Calculated properties

Compound & Theory & Remark & Result \\
\hline
gas-phase reaction Mo(NMe2)5 → Mo(NMe2)4 + NMe2 & a collision-limit estimate on ωB97M(2)//PBE0-D3(BJ) & not checked against measurements & log10 of the upper limit to the high-pressure-limit rate constant (s⁻¹) at 200 °C 4.6; log10 of the upper limit to the high-pressure-limit rate constant (s⁻¹) at 300 °C 7.1; log10 of the upper limit to the high-pressure-limit rate constant (s⁻¹) at 400 °C 8.9 \\
gas-phase reaction WEt6 → WEt5 + Et & a collision-limit estimate on PBE0-D3(BJ) & not checked against measurements; at the collision or kT/h limit & log10 of the upper limit to the high-pressure-limit rate constant (s⁻¹) at 400 °C 13.1 \\
gas-phase reaction P(OtBu)3 → P(OtBu)2 + OtBu & a collision-limit estimate on ωB97M(2)//PBE0-D3(BJ) & not checked against measurements & log10 of the upper limit to the high-pressure-limit rate constant (s⁻¹) at 200 °C -21.6; log10 of the upper limit to the high-pressure-limit rate constant (s⁻¹) at 300 °C -14.2; log10 of the upper limit to the high-pressure-limit rate constant (s⁻¹) at 400 °C -8.9 \\
gas-phase reaction SiCl3(OPh) → SiCl3 + OPh & a collision-limit estimate on r²SCAN-D4//PBE0-D3(BJ) & not checked against measurements & log10 of the upper limit to the high-pressure-limit rate constant (s⁻¹) at 200 °C -21.8; log10 of the upper limit to the high-pressure-limit rate constant (s⁻¹) at 300 °C -14.5; log10 of the upper limit to the high-pressure-limit rate constant (s⁻¹) at 400 °C -9.4 \\